compound & symmetry & functional & result \\
\hline
orthorhombic Ca3Ni3Cu & Cmcm & r²SCAN & mean Bader atomic volume of calcium 14.8 Å^3; mean Bader atomic volume of nickel 22.9 Å^3; mean Bader atomic volume of copper 21.1 Å^3 \\
tetragonal ScPt7P2 & I4/mmm & r²SCAN & CIELAB lightness 79; a* 2; yellowness (b*) 0.00; C* (CIELAB color) 2 \\
rhombohedral SrTh(CN2)3 & R3 & r²SCAN & distance to the convex hull 50 meV atom⁻¹; cohesive energy (E_coh) 6.19 eV atom⁻¹; D_calc 3.51 g/cm³; E_form (SOC) -0.804 eV atom⁻¹ \\
orthorhombic Ti3Bi & Cmcm & r²SCAN & Ti 3d electron count per atom (filled states) 3.0; titanium 3d band centre (filled states only, Fermi level at zero) -1.36 eV; Bi 6s electron count per atom (filled states) 1.6; bismuth 6s band centre (filled states only, Fermi level at zero) -12.15 eV; Bi 6p electron count per atom (filled states) 3.8; bismuth 6p band centre (filled states only, Fermi level at zero) -4.01 eV \\